| crystal | space group | system | functional | remark | result |
|---|---|---|---|---|---|
| Ag3InGa2Se6 | C2/m, #12 | - | DFT (r2SCAN) | - | shortest distance from Ag to its first shell of neighbours 2.786 Å; longest distance from Ag to its first shell of neighbours 2.922 Å |
| Ag2ZnSiSe2Te2 | C2, #5 | - | DFT (r2SCAN) | - | shortest distance from Ag to its first shell of neighbours 2.653 Å; longest distance from Ag to its first shell of neighbours 2.765 Å |
| phi-AgIn2 | I4/mcm, #140 | +1.5% strain along the [001] axis, no transverse cell relaxation | DFT (r2SCAN) | doubtful: the k-mesh, or the interpolation on it, may be too coarse | shortest distance from Ag to its first shell of neighbours 2.911 Å |
| Ag4Au5Zn | P2/m, #10 | - | DFT (r2SCAN) | - | shortest distance from Ag to its first shell of neighbours 2.849 Å; longest distance from Ag to its first shell of neighbours 3.108 Å |